PdNi3 (R-3m), (11-20) surface, 6.4 Å film; hybrid DFT (HSE06); net spin moment 0.79 μ_B/atom
Cu3 La1 O12 Ru4 (No. 204), P incorporated on the O sublattice, site fraction 1/24; r2SCAN+rVV10; DOS near EF (about ±0.4 eV) 0.670 states/eV per atom
Hf2 Se6 Sn1 (No. 12), isolated sheet, number of layers: 1; HSE06+D3; conduction band minimum below the vacuum level 5.22 eV
Ca2 La1 Nb1 O6 (No. 146), S incorporated on the O sublattice (next to 2 Ca, 1 La and 1 Nb), site fraction 1/18; optB88-vdW (remark: doubtful: it includes the strain energy of another functional's geometry); ΔE_sub 3.16 eV